First-principles data

* amorphous In-Ga oxide (In:Ga = 3:1), O atom (bonded to 2 In and 2 Ga; 3.68 Å from the defect) at an O vacancy (charge 0; the missing O was bonded to 4 In; nearest metals In at 1.7 Å, In at 2.2 Å, In at 2.4 Å, In at 2.8 Å and In at 3.3 Å): LAK on r2SCAN geometries (remark: such values missed their lab check; a learned potential made the glass; it may ionize in a larger cell) oxygen-17 quadrupolar coupling C_Q -2.36 MHz
* low-density amorphous InGaZnO$_{4}$ (4.75 g/cm³), O atom (bonded to 1 In, 1 Ga and 1 Zn; 3.79 Å from the defect) at an O vacancy with one H 4.1 Å away (charge +1; as H on metal; the missing O was bonded to 2 Ga and 1 Zn; the metals nearest to the vacant site are Zn at 2.0 Å, Ga at 2.5 Å, Ga at 3.3 Å, In at 3.6 Å and In at 3.7 Å): DFT (r2SCAN) (remark: such values missed their lab check; a learned potential made the glass; includes a lasting rearrangement of the glass) oxygen-17 quadrupolar coupling C_Q 3.67 MHz, η (EFG) 0.53